DFT results

Task: estimate the PET-OMat-S (machine-learned potential) result for monoclinic Pb5S5SeSn in #6.
Answer: atomic volume 27.4 A^3/atom

Task: estimate the DFT-HSE06 result for the (110) surface of Mg2Si3O8 in C2/m (9.4 Å film).
Answer: surface energy σ 1.29 J/m2

Q: What does EV93 give for trigonal CNNbTa in #156?
A: The DOS near EF (about ±0.4 eV) is 0.377 states/eV per atom.

Task: estimate the HISS result for SrZrO3 in Pnma.
Answer: calculated maximum gap around the Fermi energy 6.197 eV and calculated energy separation between the highest filled and lowest empty states 6.197 eV